Simulation summary

r2SCAN+rVV10 gives a bilayer of H-WSTe (Te-W-S from the bottom) on H-WSTe (S-W-Te from the bottom) sliding from AbA BaB to AbA CbC stacking (sites lettered from the bottom, anions in capitals) (remark: not checked against measurements) a lattice const. (fixed to the 1L value) of 3.350 angstrom, a magnitude of the electrostatic potential step across a lone H-WSTe layer on this lattice of 1.459 V, an Eb per unit area between layers stacked AbA BaB of 23.41 meV/Å², an energy barrier for sliding out of AbA BaB stacking of 43.74 meV per unit cell, an energy barrier per unit area for sliding out of AbA BaB stacking of 4.501 meV/Å² and a sliding barrier ΔE from the AbA CbC state of 0.29 meV per unit cell. r²SCAN predicts that an H atom (neighbours Ga at 1.57 Å (which has 4 O); nearest O at 2.54 and 2.63 Å) at interstitial H (charge -1; as H on metal; nearest metals Ga at 1.6 Å, Ga at 2.7 Å, Ga at 2.9 Å, Zn at 3.2 Å and Zn at 3.4 Å) in amorphous InGaZnO_x (In/Ga/Zn molar ratio 1/2/1) (remark: such values missed their lab check, which had only other elements; a learned potential made the glass; usually not the lowest form at this charge) has a NQCC C_Q for ²H of 0.074 MHz and an electric-field-gradient (EFG) asymmetry η of 0.06.